r2SCAN on r2SCAN+rVV10 geometries gives a surface W atom (bonded to 10 W, and to C of the adsorbate; 0.1 Å above the adsorbate-free surface's top heavy atom; one of 2 alike) beside intact adsorbed CoCp(CO)2 on adsorbate-free W(110) (coverage 0.88 per nm²) (remark: at best metastable, as a reacted form is lower) a ground-state Bader charge of W of 0.26 e and a Bader charge of W with the core hole (hole charge included) of -0.32 e.